Task: estimate the RPBE result for a single Ti adatom on Co(0001) under 3% of biaxial tension.
Answer: distance to the nearest Co atom (at the easiest hop's saddle) 2.30 Å, height above the clean surface's outermost atom (at the easiest hop's saddle) 1.74 Å, Bader charge (at the easiest hop's saddle) 0.91 e and magnitude of its Hirshfeld spin moment (at the easiest hop's saddle) 1.30 μB